Crystal, Space group, System, experiment, Functional, Remark, Result
K₄CdP₂, R3̄m, in the K₄ZnP₂ lattice, -, HSE06@PBE, -, calculated smallest direct gap 1.800 eV
SrCuMnAs₂, I4̄m2, -, -, optB88-vdW, doubtful: it includes the strain energy of another functional's geometry, ΔHf -0.6 eV/atom
In₅P₃As₂, R3m, "biaxial ε∥ = +2.4%, (0001) plane", -, PBEsol, -, a-axis lattice constant 4.318 Å; unit cell dimension c 50.92 Å; calculated density 4.950 g/cm³; average nearest-neighbor distance ⟨dNN⟩ 2.581 Å; minimum first-shell distance around P 2.552 Å; longest center-to-vertex distance in the P coordination polyhedron 2.608 Å
tetragonal GeS2, I-42d, -, GeS2 (phase not stated): band gap 3.4 eV, GW (G₀W₀@PBE), -, calculated band-gap energy 3.5 eV
NiBr2, R-3m, "+2.4% biaxial strain in the (0001) plane, other dimensions held", -, r²SCAN+rVV10, without LO-TO splitting, maximum zone-center phonon frequency (no LO-TO splitting) 213 cm^-1
SnSi5C6, P3m1, -, -, HSE06@PBE, -, calculated smallest direct gap 3.563 eV
tin selenide (SnSe), -, "2D form, strained +1% along both in-plane axes", -, revPBE, -, IP 4.6 eV
SnSi₇C₈, P3m1, -, -, r²SCAN, -, CBM effective mass 0.39 m_e